Task: estimate the result of a mean-field microkinetic model on r²SCAN+rVV10//rev-vdW-DF2 (worse than guessing on published processes) for thermal ALD of Ru on Ru(0001) from Ru(dmpd)2, then H2 (doses: 10 Pa for 2 s then 100 Pa for 10 s, with 5 s purges, dmpd: 2,4-dimethylpentadienyl) (remark: this model missed its lab check; the model has no sink for the precursor's carbon, so any that stays limits growth; no growth of Ru, with solid C favoured; that may be false, as this functional puts deposition too far uphill).
Answer: net number of Ru atoms deposited per unit area per cycle at 200 °C 0.10 atoms/nm²